Ba6Bi2PS [#14]; r2SCAN+rVV10; Ba 5p PDOS per atom integrated over occupied states: 6.0; DOS-weighted average of E − EF over occupied Ba 5p states: -14.47 eV; Bi 6s PDOS per atom integrated over occupied states: 1.8; DOS-weighted average of E − EF over occupied Bi 6s states: -10.45 eV; Bi 6p PDOS per atom integrated over occupied states: 4.9; DOS-weighted average of E − EF over occupied Bi 6p states: -1.94 eV
C17H12N2O [#2]; r2SCAN + spin-orbit coupling; Eg (r2SCAN+SOC): 2.14 eV
TiRhP [P-62m]; HSE06; calculated energy gap: 0.00 eV
C10H11ClN2OS [P-1]; r2SCAN+rVV10; mean Bader basin volume V_Bader of C: 9.5 Å3; mean Bader basin volume V_Bader of H: 5.6 Å3; mean Bader basin volume V_Bader of O: 16.2 Å3; mean Bader basin volume V_Bader of N: 13.7 Å3; mean Bader basin volume V_Bader of S: 31.6 Å3; mean Bader basin volume V_Bader of Cl: 30.8 Å3
potassium lithium vanadium chloride (K2LiVCl6) [#225]; r2SCAN+U; mean net atomic charge of K from Bader analysis: 0.89 e; mean net atomic charge of Li from Bader analysis: 0.92 e; mean net atomic charge of V from Bader analysis: 1.80 e; mean net atomic charge of Cl from Bader analysis: -0.75 e
monoclinic Cu2SiS3; r2SCAN; electron effective mass along a direction 3° from [001]: 0.34 m_0; electron effective mass me* along the b direction: 1.3 m_0; electron effective mass at 3° from the normal to the bc plane: 3.0 m_0
MnAu4In intermetallic [#123]; r2SCAN; mean net atomic charge of Mn from Bader analysis: 1.07 e; mean net atomic charge of Au from Bader analysis: -0.49 e; mean net atomic charge of In from Bader analysis: 0.90 e
calcium nickel rhodium oxide (CaNiRhO4) [#15]; r2SCAN+U; D(EF): 0.14 per eV per atom